## NbGeW2Si2 (space group No. 38)
DFT (PBEsol) results
E_form: 0.03 eV/atom

## HgCdBeTe3 (space group No. 156)
HSE06 hybrid DFT results
E_form: -0.36 eV/atom

## Ni4Co5 (space group No. 139)
OFR2 results
remark: doubtful: it includes the strain energy of another functional's geometry
E_form: 0.00 eV/atom

## Rb2HfClBr5 (space group I4mm)
WC results
E_form: -1.82 eV/atom

## Nb3SbC (space group No. 63)
PET-OMat-S (machine-learned potential) results
E_form: -0.38 eV/atom

## Bi2SbS2 (space group C2/m)
MACE-MPA-0 (machine-learned potential) results
E_form: -0.20 eV/atom

## Ga6NiLi (space group No. 123)
r2SCAN meta-GGA results
E_form: -0.21 eV/atom

## Au3AsS4 (space group Pmn21)
DFT (PBEsol) results
E_form: 0.03 eV/atom

## Zn2TlCsP2 (space group No. 164)
DFT (PBEsol) results
E_form: -0.22 eV/atom

## ordered RhI2.5Br0.5 (space group No. 8)
PET-OMat-S (machine-learned potential) results
remark: doubtful: it includes the strain energy of another functional's geometry
E_form: -0.44 eV/atom

## Al3IrNb2 (space group No. 194)
SevenNet-l3i5 (machine-learned potential) results
E_form: -0.64 eV/atom

## ordered Ba0.5Ca0.5SnO3 (space group No. 123)
PBEsol+D3 results
E_form: -2.30 eV/atom

## Sn3Pb2MgTe5Se (space group No. 8)
DFT (PBEsol) results
E_form: -0.41 eV/atom

## In4ScY3 (space group No. 229)
r2SCAN meta-GGA results
E_form: -0.58 eV/atom

## Pb2NiIr2Ti3Si (space group No. 38)
r2SCAN meta-GGA results
E_form: -0.43 eV/atom

## Co2MoCrTi4 (space group No. 123)
PET-OMat-S (machine-learned potential) results
E_form: -0.23 eV/atom

## ScTiNO2 (space group Imma)
DFT (PBEsol) results
E_form: -2.61 eV/atom

## NbMnSr2O6 (space group No. 225), started as I4/mmm
r2SCAN meta-GGA results
remark: doubtful: the cell's symmetry or starting geometry may have kept it from a lower structure
E_form: -3.00 eV/atom

## Nb5In11 (space group P4mm)
MACE-MPA-0 (machine-learned potential) results
E_form: 0.14 eV/atom

## caesium hexafluorobromate (space group No. 166)
DFT (PBEsol) results
E_form: -1.58 eV/atom

## GaAlPSb (space group P3m1)
r2SCAN meta-GGA results
E_form: -0.30 eV/atom

## PbCuSiP3 (space group No. 8)
r2SCAN meta-GGA results
E_form: -0.02 eV/atom

## Ge2H8NO2P (space group No. 14)
PBEsol+D3(BJ) results
remark: doubtful: it includes the strain energy of another functional's geometry
E_form: -0.47 eV/atom

## Pt6MnMg5 (space group No. 71)
SevenNet-0 (machine-learned potential) results
remark: not the ground state
E_form: -0.76 eV/atom